First-principles data

wurtzite ZnO (space group P63mc), Li on Zn's site next to S on O's site, charge 0, spin 1/2, about Cs symmetry, nucleus: Zn with 3 O at 1.93 to 1.95 Å and 1 S at 2.30 Å, 2.3 Å from the atom with the most spin by DFT-HSE06 (remark: this charge is never the stable one; the isotropic part lacks core polarization) → ⁶⁷Zn principal hyperfine coupling constant (smallest in magnitude) -9.99 MHz, principal component of A(⁶⁷Zn) with the second-largest absolute value -15.8 MHz, ⁶⁷Zn A-tensor principal value (largest by magnitude) -17.3 MHz